{"compound": "LaIn4AgS8", "space_group": "R3m", "method": "hybrid DFT (HSE06)", "E_mix (ref. La₅AgS₈ and In₅AgS₈, both F4̄3m) [meV per atom]": 45.89}